First-principles data

NH4IO4 (#88), start: r²SCAN
functional: GW (G0W0@r²SCAN)
calculated electronic band gap: 6.12 eV

ThP2O7 (#4)
functional: HSE
calculated electronic band gap: 7.32 eV

InHfIr2 (#225)
functional: GGA-PBEsol
calculated electronic band gap: 0.00 eV

GeSe (#40)
functional: HSE
calculated electronic band gap: 0.71 eV
lab value: GeSe (orthorhombic, Pnma): band gap 1.16 eV